We ran PBEsol (partly with r2SCAN force constants) + T-matrix on substitutional Sb on the Si site (Sb_{Si}) in zincblende GeSi (F-43m, cubic) (ordered model, charge +1) (remark: not checked against measurements; the real, disordered material conducts heat much less well) and found that its lowest-lying phonon scattering resonance frequency, phase-shift derived, sharp or broad is 2.1 THz.